[DFT-PBE] B2 CoGa(110) surface, 12.2 Å thick film: surface energy = 1.4 J/m²
[MACE-MPA-0 (machine-learned potential)] rhombohedral Mg₄InSb(11-20) surface in R-3m, 4.8 Å thick film: surface energy = 0.5 J/m²